Calculated properties

* the bcc Mo(110) / 7.1 O atoms per nm² / bcc Mo(110) junction, listed from the bottom up, close-packed rows parallel: r2SCAN (remark: an idealized interface; a lower structure may exist) mean Bader charge of the interlayer's O atoms -1.21 e, shortest O-Mo distance 1.99 Å